Calculations on the aqueous oxidation of the Si-P bond of SiH2(OH)-PH2 (a cluster model of phosphorus-doped silicon) by peracetic acid with HF (3 further explicit waters, etchant at 1 mol/L, its parts already together, multistep oxidation) with ωB97M-V/SMD//B3LYP-D4 (remark: this method missed its lab check) yield a Gibbs energy of the reactant complex relative to the separated reactants (25 °C) of 24.9 kJ/mol, a Gibbs energy of the intermediate relative to the separated reactants (adduct, 25 °C) of 59.9 kJ/mol, a Gibbs energy of the second transition state relative to the separated reactants (P-O forms, Si-P breaks, O-O breaks and 2 H transfers, 25 °C) of 89.7 kJ/mol and a Gibbs energy of the product complex relative to the separated reactants (25 °C) of -417.5 kJ/mol. With r2SCAN-D4/SMD//B3LYP-D4 with 12 explicit outer waters, we obtain for the aqueous-phase conversion of [Co(C$_{2}$H$_{7}$NO)(H$_{2}$O)$_{4}$]³⁺ to [Co(C$_{2}$H$_{7}$NO)$_{2}$(H$_{2}$O)$_{2}$]³⁺ by uptake of neutral C$_{2}$H$_{7}$NO and loss of 2 H$_{2}$O (ligand, in any protonation state: ethanolamine) (remark: the same calculation in ωB97M-V/SMD missed its lab check; the method's mean absolute error on like measurements is 2.9 log units) a log10 of the binding constant at 25 °C of 11.8. With rev-vdW-DF2, we obtain for the reaction Al(CH3)2Cl* → Al(CH3)2* + Cl* on Al-terminated γ-TiAl(110) precovered with 8.8 CH3 per nm² (A = 1.37 nm²) (remark: this method missed its lab check on clean surfaces' barriers; the layer has a lower arrangement that the search missed; the barrier may be too high, as the path starts above the reactants' lowest state; the saddle has no imaginary mode on a rigid slab; the surface itself rearranges; counts from the reactant's rearranged layer; the top may be too high, as its layer is in a higher form than the reactant's; the search may have missed a lower arrangement of the layer; may include a further rebuilding of the surface; the layer is metastable) an energy of the transition state relative to the gas-phase reactant of 0.93 eV. Calculations on a Ga atom (bonded to 5 O; to 4 O without the defect; 3.49 Å from the defect) at interstitial H (charge -1; as a hydroxyl; nearest metals Zn at 2.6 Å, Zn at 2.7 Å, In at 3.0 Å, Ga at 3.5 Å and In at 3.8 Å) in low-density non-crystalline InGaZnO$_{4}$ (mass density 4.75 g/cm³) with LAK on r2SCAN geometries (remark: such values missed their lab check; a learned potential made the glass; the structure isn't a minimum in HSE06; metals trap two of the electrons, and in HSE06 such forms are almost never as stable as charge +1; includes a lasting rearrangement of the glass) yield a quadrupole coupling C_Q of ⁷¹Ga of -19.7 MHz. With r2SCAN ΔSCF on r2SCAN+rVV10 geometries, we obtain for a Hf atom (in C12H33HfN4; bonded to 4 N, and to O of the surface) of reacted Hf(NEtMe)4 (turned into C12H33HfN4 (with H from the slab, on O)) on OH- and NH-covered beta-phase Si$_{3}$N$_{4}$(0001) (6.0 and 6.0 per nm², respectively) (adsorption density 0.67 nm⁻²) (remark: not checked against measurements; the surface is metastable, as it has a lower form; other products may be lower; less sure for a transition metal in a compound) a core-level Hf 4f7/2 binding-energy shift (relative to Hf bonded to 4 N in gaseous Hf(NEtMe)4) of 1.23 eV, an initial-state part of the Hf 4f7/2 shift (relative to Hf bonded to 4 N in gaseous Hf(NEtMe)4) of 2.02 eV and a final-state (screening) part of the Hf 4f7/2 shift (relative to Hf bonded to 4 N in gaseous Hf(NEtMe)4) of -0.79 eV. Calculations on substitutional carbon on the oxygen site in ferroelectric orthorhombic hafnium dioxide (at the O site with 4 Hf neighbors (average distance 2.18 Å), spin moment 0 μB in the +6 charge state and 1 μB in the +5 charge state, with the +5 charge state in a metastable structure) with DD-r2SCAN (remark: it has rearranged away from the named sites; one charge is never the lowest (negative U); an unsure charge correction; a lower structure may be missing; such values missed their lab check) yield a vertical emission energy if radiative (electron capture at charge +6) of 1.10 eV, a vertical photoionization energy (electron release from charge +5) of 3.53 eV, a vertical emission energy if radiative (hole capture at charge +5) of 3.34 eV and a vertical photoionization energy (hole release from charge +6) of 5.77 eV. With LAK with a full core hole on r2SCAN geometries, we obtain for an O atom (neighbours Ga at 1.82 Å (which has 4 O), Zn at 1.94 Å (5 O), Ga at 1.97 Å (5 O)) in a-InGaZnO (In:Ga:Zn = 1:3:2) (defect-free, melt-quenched sample 5, broadened by 1 eV, energy scale aligned to the experimental peak of ZnO) (remark: not checked against measurements; a learned potential made the glass) a peak cross-section of the O K-edge absorption (1st of 3 peaks) of 1.23 Mb, a peak cross-section of the O K-edge absorption (2nd of 3 peaks) of 0.63 Mb and a peak cross-section of the O K-edge absorption (3rd of 3 peaks) of 0.45 Mb. With r2SCAN meta-GGA, we obtain for an In atom (bonded to 5 O; 3.91 Å from the defect) at interstitial H (charge +1; as a hydroxyl; nearest metals Ga at 2.3 Å, Ga at 2.4 Å, Ga at 2.7 Å, Ga at 2.8 Å and In at 2.9 Å) in amorphous In-Ga-O with In:Ga = 1:1 (remark: such values missed their lab check, which had only other elements; a learned potential made the glass) a quadrupole coupling C_Q of ¹¹⁵In of 131 MHz and a field-gradient asymmetry η of 0.61. With HSE06 on r2SCAN+rVV10 geometries, we obtain for layered hexagonal (held flat) GaN with Li on 12.5% of the cation sites and P on 12.5% of the cation sites (stress-free, one quasi-random Ga36Li6P6N48 cell) (remark: this method missed its lab check) a calculated band gap (counting any defect levels) of 1.66 eV. Calculations on interstitial H close to the a-SiO$_{2}$/(010)-oriented β-Ga$_{2}$O$_{3}$ interface (1.6 Å into the amorphous SiO2 from interface 2, bonded to 1 O at charge +1, bonded to 1 Ga at charge -1, Fermi level at the VBM of β-Ga2O3, against H2 molecules) with r2SCAN meta-GGA (remark: one site in one model; the H stays a proton, with its electrons on the stack's own atoms; not checked against measurements) yield a formation energy (charge 0) of 0.51 eV. With r2SCAN ΔSCF on r2SCAN+rVV10 geometries, we obtain for a surface W atom (bonded to 10 W, and to N of the adsorbate; 0.1 Å above the adsorbate-free surface's top heavy atom) beside intact adsorbed NF3 on adsorbate-free W (110) facet (adsorption density 0.88 nm⁻²) (remark: its lab check passed, but had no case like this; at best metastable, as a reacted form is lower) a core-level W 4f7/2 binding energy (from the Fermi level, calibrated to one measured line) of 31.18 eV, a core-level W 4f7/2 binding-energy shift (relative to the substrate's own line) of -0.21 eV, an initial-state part of the W 4f7/2 shift (relative to the substrate's own line) of -0.06 eV and a final-state (screening) part of the W 4f7/2 shift (relative to the substrate's own line) of -0.15 eV. Calculations on the HF* + O* -> OH* + F* step on the Rh(100) slab with RPBE//rev-vdW-DF2 (remark: a lower minimum lies just before the saddle; the saddle is mainly another motion than the bond's breaking) yield an activation barrier from the separately adsorbed reactants of 0.01 eV. Calculations on a vacancy–hydrogen defect pair (v$_{O}$–H$_{i}$) in cubic scandium(III) oxide (Ia$\bar{3}$, #206) (C1-symmetric defect with net charge +1) with RPBE at r2SCAN's lattice (remark: the H fills the vacancy) yield a mean distance from H to 4 Sc neighbours (for the defect's H) of 2.211 Å. Calculations on an O atom (bonded to 3 Al at 1.78 to 2.05 Å; 2.3 Å from the defect's centre; 3.4 Å into the amorphous Al2O3 from the interface at the Ga face (0001) of Al0.25Ga0.75N) at an O vacancy (charge 0; 2.7 Å into the amorphous Al2O3 from the interface at the Ga face (0001) of Al0.25Ga0.75N) in a stack of Al$_{0.25}$Ga$_{0.75}$N(0001) with an overlayer of Al$_{2}$O$_{3}$ with HSE06 ΔSCF (remark: atoms' shifts narrowly missed their lab check; one small model of the interface; the glass has partly ordered; atoms move off their sites) yield a core-level O 1s binding-energy shift (relative to the same atom without the defect) of 0.08 eV. With DFT-LDA, we obtain for perovskite (BaTiO$_{3}$)_8 containing 6 Ba-site Ca and 6 Ti-site Zr (one special quasirandom structure, stress-free) (remark: not checked against measurements; the perovskite cell's tilts and polarity may come from its cation order) an energy relative to 0.25 perovskite BaTiO3 + 0.75 perovskite CaZrO3 of 147.1 meV per formula unit. Calculations on the reaction MoO2Br2* → MoOBr2* + O* on Si-terminated Mo3Si(110) precovered with 3.7 N(CH3)2 per nm² (1.35 nm² cell) with harmonic transition-state theory on RPBE//rev-vdW-DF2 (remark: the layer rearranges into a higher form than its reference, and a lower one may exist; the search may have missed a lower arrangement of the layer; may be too fast, as any rise to the separated fragments isn't counted) yield a log10 of the reaction probability per collision from the gas (300 °C, if the layer doesn't block it) of -15.6. Calculations on a slab model of the monoclinic ZrO$_{2}$ ($\bar{1}$11) surface (P21/c, free-standing, 3 cation layers) (H$_{2}$O uptake: 4 per 44 Å² per face) with r2SCAN+rVV10 (remark: not checked against measurements) yield a magnitude of the shear surface stress along the cell's 6.76 Å edge of 0.04 N/m. With HSE06 hybrid DFT, we obtain for an O vacancy near the interface of amorphous Al2O3 on amorphous SiO2 (0.5 Å into the amorphous Al2O3 from interface 2) (remark: one site in one model; a metastable level; includes a wider rearrangement of the stack; a lower structure may be missing; this method missed its lab check) a transition level above valence band of amorphous Al2O3 (+2/+1) of 3.93 eV. With r2SCAN on HSE06 geometries, we obtain for a boron–gallium defect pair (B$_{Mg}$–Ga$_{Mg}$) in rock-salt magnesia (charge +1, spin 1/2, about Cs symmetry, nucleus: O with 5 Mg at 1.97 to 2.05 Å, 2.76 Å from the atom with the most spin) (remark: this charge is never the stable one; in a test radical the isotropic part was over 25% off the all-electron value) an isotropic ¹⁷O hyperfine coupling a of -43.0 MHz and an axial ¹⁷O hyperfine coupling b (A∥ = a + 2b) of -4.78 MHz. With rev-vdW-DF2, we obtain for TaCl5 adsorbed on Al-terminated Al3Ta(110) precovered with 5.0 C2H5 per nm² (1.4 nm² cell) (remark: this method missed its lab check on clean surfaces; it binds differently on the clean surface) a change in adsorption energy from the clean surface (positive if weaker) of 1.88 eV. With r2SCAN meta-GGA, we obtain for a free-standing (100) slab, 3.06 nm thick, of ruthenium monosilicide (RuSi) (Pm$\bar{3}$m, #221) (21 atomic layers, symmetric Si termination) (remark: not checked against measurements) an excess energy over the bulk crystal (0 K, surplus atoms referred to diamond Si) of 0.117 eV/atom and an excess energy per nominal surface area (0 K, surplus atoms referred to diamond Si) of 2.31 J/m². Calculations on the band of the Si-H stretch of SiH bonded to Ge and two Si (one mode per cell) at the reacting site after the step SiHCl3(g) → SiHCl2* + Cl* (at two bonded surface atoms (bare Ge and bare Ge)) on otherwise H-passivated (110) surface of Si (simulation cell of 1.3 nm²) with rev-vdW-DF2 (remark: the product may have lower forms) yield a mean length of the stretching bonds of 1.502 Å. With transition-state theory with Eckart tunneling on r2SCAN-D4//ωB97X-D3(BJ), we obtain for the gas-phase protolysis AlH(C2H5)2 + H2 → AlH2(C2H5) + C2H6 (remark: the same calculation in ωB97M-V missed its lab check on rates) a log10 of the rate constant in cm³ molecule⁻¹ s⁻¹ (100 °C, high-pressure limit) of -23.7, a log10 of the rate constant in cm³ molecule⁻¹ s⁻¹ (200 °C, high-pressure limit) of -21.4, a log10 of the rate constant in cm³ molecule⁻¹ s⁻¹ (300 °C, high-pressure limit) of -19.8 and a log10 of the rate constant in cm³ molecule⁻¹ s⁻¹ (400 °C, high-pressure limit) of -18.7. With HISS, we obtain for Ga_As near the Al$_{2}$O$_{3}$/cation-terminated In$_{0.5}$Ga$_{0.5}$As(001) interface (in In$_{0.5}$Ga$_{0.5}$As, 7.9 Å from Al$_{2}$O$_{3}$/In$_{0.5}$Ga$_{0.5}$As interface 2, lower cation-terminated In$_{0.5}$Ga$_{0.5}$As(001) face, site coordinated by 2 Ga and 2 In) (remark: one site in one model; shallow levels aren't counted) a stable charge with the Fermi level at the VBM of In0.5Ga0.5As of 1 e and a stable charge with the Fermi level at the CBM of In0.5Ga0.5As of -1 e. With r2SCAN+rVV10//rev-vdW-DF2, we obtain for the reaction Ir(MeCp)(chd)* + H* → Ir(chd)* + MeCpH* on Ir(100) (MeCpH: 1-methylcyclopentadiene, chd: 1,3-cyclohexadiene) (remark: the same calculation in rev-vdW-DF2 missed its lab check; an adsorbate's ring lies on the surface, and has nearly left its metal; the saddle is only one stage's, and another may be higher; the barrier may be far too high, as the path may not begin at the reactant's lowest pose; DFT didn't follow the whole path) an activation barrier from the separately adsorbed reactants of 1.15 eV. Calculations on one additional O atom incorporated in an amorphous Mo$_{36}$Si$_{18}$N$_{46}$ matrix (mean over sampled cells, zero-point vibrations neglected) with RPBE on rescaled r2SCAN geometries (remark: not checked against measurements; the glass itself settled at a saddle, which makes this unsure; a most stable site has a host atom moved to another place, and a lower one may have been missed; for H in metallic glasses such barriers are mostly above the measured ones; a learned potential made the glass) yield an activation energy of diffusion of 2.93 eV. With HSE06 hybrid DFT, we obtain for C on Si's site near the interface of Al2O3 on 4H-SiC(0001) (0.6 Å into the 4H-SiC from interface 2, the C face, (000-1), of 4H-SiC against Al2O3, at a site bonded to 4 C, Fermi level at the VBM of 4H-SiC, against graphite and Si) (remark: one site in one model; includes a wider rearrangement of the stack; not checked against measurements) a formation energy (charge +2) of 0.85 eV, a formation energy (charge +1) of 2.40 eV, a formation energy (charge 0) of 4.14 eV and a formation energy (charge -1) of 5.54 eV. Calculations on TaH$_{2}$I$_{3}$ + SiH$_{4}$ → TaH$_{3}$I$_{2}$ + SiH$_{3}$I (gas-phase ligand exchange) with ωB97M-V//ωB97X-D3(BJ) (remark: not checked against measurements) yield a reaction enthalpy at 298 K of 68.2 kJ/mol, a Gibbs energy of reaction at 100 °C and 1 bar of 54.2 kJ/mol, a Gibbs energy of reaction at 200 °C and 1 bar of 49.7 kJ/mol, a Gibbs energy of reaction at 300 °C and 1 bar of 45.1 kJ/mol and a Gibbs energy of reaction at 400 °C and 1 bar of 40.4 kJ/mol. Calculations on a V adatom on Ru(10$\bar{1}$0) with DFT (PBEsol) (remark: the same calculation in r2SCAN+rVV10 missed its lab check on barriers) yield a hopping diffusion barrier in the easiest direction of 0.282 eV and a hopping diffusion barrier in the second easiest direction of 0.875 eV. Calculations on polar orthorhombic (Pca21) HfO2 with La on 6.25% of the cation sites and compensating vacancies on 1.56% of the O sites ((111) film at -3% biaxial strain, one quasi-random Hf30La2O63 cell, lowest unconstrained path found for polarization reversal in 32 formula units) with r2SCAN+rVV10 (remark: not checked against measurements) yield a switching barrier of 22.2 meV per formula unit. With PBE0-D3(BJ)/SMD//B3LYP-D4, we obtain for the wet chemical oxidation of the Si-Sn bond in SiGeSn (cluster model SiH$_{3}$-SnH$_{3}$) by HO$_{2}$⁻ in water (stepwise oxidation mechanism, 3 additional explicit waters, etchant concentration 1 mol/L) (remark: this method missed its lab check; the change with temperature is unreliable) a log10 of the Eyring rate per bond in s⁻¹ (80 °C, 1 mol/L of etchant) of 6.7. Calculations on diffusion of the pair of substitutional Cu and a vacancy on Si sites along the coincidence interface of tetragonal WSi2(110) with Ti-terminated TiN(111) (coincidence-site match of 4:9 surface cells, θ = 0.2°, TiN strain 1.2%, 0.4%) with r2SCAN meta-GGA (remark: this method missed its lab check; an idealized interface) yield a migration barrier (along [-111]) of 1.81 eV, a migration barrier (in the plane, perpendicular to [-111]) of 1.81 eV, a migration barrier in the easiest direction minus the bulk's of 1.24 eV and a migration barrier in the easiest direction minus the bulk's, plus the segregation energy of 0.60 eV.